First-principles data

Q: What does DFT-HSE06 give for Cu3TaS2Te2 (Cmm2, No. 35)?
A: The calculated smallest valence-to-conduction band gap at the same k-point is 2.473 eV.